Calculated properties

compound, case, theory, remark, result
acid dissociation [Pt(C3H2O4)(H2O)2] ⇌ [Pt(C3H2O4)(OH)(H2O)]⁻ + H⁺ in water, "ligand, in any protonation state: malonate", ωB97M-V/SMD//B3LYP-D4 with 12 explicit outer waters plus a DLPNO-CCSD(T) correction found without them, the same calculation in ωB97M-V/SMD missed its lab check; the method's mean absolute error on like measurements is 1.9 log units, pKa at 25 °C 7.3
"zinc-blende-type GaN alloyed with Zn and Mo at cation fractions of 25% and 8.33%, respectively", "0 GPa, Ga32Zn12Mo4N48 quasirandom supercell, single configuration", r2SCAN+rVV10, "not checked against measurements; an electronic state is unsure; a structure has almost no gap, so the k-mesh may be too coarse", energy relative to the wurtzite phase -35.0 meV per formula unit